Simulation summary

a-SiO$_{2}$ with an OH site density of 4.1 sites/nm², reaction O-H* + RuCp2 → O-Ru(C5H5)* + CpH (RuCp2 = bis(cyclopentadienyl)ruthenium) at a full inhibitor layer of bis(dimethylamino)dimethylsilane (bound by SiMe2(NMe2)2 + H* → SiC4H12N* + C2H7N; 2.1 per nm²), 1.45 nm² cell by rev-vdW-DF2//r²SCAN+rVV10 (remark: not checked against measurements; an unconfirmed saddle; one patch of a glass that a learned potential made; the slab has a lower form) => transition-state energy (relative to the separated reactants) 1.75 eV, activation barrier (from the adsorbed state) 2.45 eV, shift of the transition-state energy by the inhibitor (inhibited less uninhibited surface, each at its best site) 1.11 eV